Calculations on polar Pca2₁ ZrO₂ containing Ga on 6.25% of cation sites together with compensating O-site vacancies on 1.56% of O sites (single-domain (111) epitaxial film at +3% in-plane biaxial strain, single Zr₃₀Ga₂O₆₃ SQS, 1 ∥ long axis, 3 ∥ polarization defined relative to the fluorite phase) with r2SCAN+rVV10 (remark: not checked against measurements; the polar phase is strongly distorted) yield a stiffness tensor element c11 of 265 GPa, a stiffness tensor element c22 of 343 GPa, a stiffness tensor element c33 of 360 GPa, a stiffness tensor element c23 of 114 GPa, a stiffness tensor element c13 of 76 GPa and a stiffness tensor element c12 of 91 GPa.
Calculations on wurtzite GaN with Sr on 12.5% of the cation sites and Sn on 12.5% of the cation sites (stress-free, one quasi-random Ga36Sr6Sn6N48 cell, single domain) with LDA (remark: not checked against measurements; the gap is narrow, which makes responses unsure) yield a stiffness tensor element c11 of 263 GPa, a stiffness tensor element c12 of 119 GPa, a stiffness tensor element c13 of 99 GPa, a stiffness tensor element c33 of 282 GPa and a stiffness tensor element c44 of 68 GPa.
With r2SCAN+rVV10, we obtain for wurtzite Al₀.₇₅Sc₀.₂₅N containing 8.33 at.% gallium relative to total cations ((0001)-oriented film at +1% biaxial strain, single Al₃₂Sc₁₂Ga₄N₄₈ special quasirandom structure, monodomain) (remark: not checked against measurements) a stiffness tensor element c11 of 317 GPa, a stiffness tensor element c12 of 139 GPa, a stiffness tensor element c13 of 126 GPa, a stiffness tensor element c33 of 231 GPa and a stiffness tensor element c44 of 109 GPa.
Calculations on wurtzite Al₀.₈₃Sc₀.₁₇N containing 4.17 at.% lanthanum relative to total cations (single-domain, fully relaxed Al₃₈Sc₈La₂N₄₈ supercell, one special quasi-random structure) with LDA (remark: not checked against measurements) yield a stiffness tensor element c11 of 313 GPa, a stiffness tensor element c12 of 146 GPa, a stiffness tensor element c13 of 126 GPa, a stiffness tensor element c33 of 266 GPa and a stiffness tensor element c44 of 90 GPa.
With r2SCAN+rVV10, we obtain for polar Pca2₁ Hf₀.₅Zr₀.₅O₂ containing Sc on 12.5% of cation sites together with compensating O-site vacancies on 3.12% of O sites (single-domain (111) epitaxial film at -2% in-plane biaxial strain, single Hf₁₄Zr₁₄Sc₄O₆₂ SQS, 1 ∥ long axis, 3 ∥ polarization defined relative to the fluorite phase) (remark: not checked against measurements; the polar phase is strongly distorted) a stiffness tensor element c11 of 367 GPa, a stiffness tensor element c22 of 428 GPa, a stiffness tensor element c33 of 443 GPa, a stiffness tensor element c23 of 151 GPa, a stiffness tensor element c13 of 130 GPa and a stiffness tensor element c12 of 164 GPa.
With PBEsol, we obtain for polar Pca2₁ Hf₀.₅Zr₀.₅O₂ containing Sc on 6.25% of cation sites together with compensating O-site vacancies on 1.56% of O sites (single-domain (111) epitaxial film at 0% in-plane biaxial strain, single Hf₁₅Zr₁₅Sc₂O₆₃ SQS, 1 ∥ long axis, 3 ∥ polarization defined relative to the fluorite phase) (remark: not checked against measurements) a stiffness tensor element c11 of 367 GPa, a stiffness tensor element c22 of 377 GPa, a stiffness tensor element c33 of 378 GPa, a stiffness tensor element c23 of 128 GPa, a stiffness tensor element c13 of 115 GPa and a stiffness tensor element c12 of 148 GPa.
With HSE06, we obtain for wurtzite ZnO with 2.08% of the anions replaced by Se (fully relaxed Zn₄₈O₄₇Se supercell, single-domain) (remark: not checked against measurements) a stiffness tensor element c11 of 208 GPa, a stiffness tensor element c12 of 118 GPa, a stiffness tensor element c13 of 102 GPa, a stiffness tensor element c33 of 215 GPa and a stiffness tensor element c44 of 42 GPa.
Calculations on wurtzite GaN containing 41.7 at.% yttrium relative to total cations (single-domain, fully relaxed Ga₂₈Y₂₀N₄₈ supercell, one special quasi-random structure) with LDA (remark: not checked against measurements) yield a stiffness tensor element c11 of 218 GPa, a stiffness tensor element c12 of 126 GPa, a stiffness tensor element c13 of 122 GPa, a stiffness tensor element c33 of 184 GPa and a stiffness tensor element c44 of 56 GPa.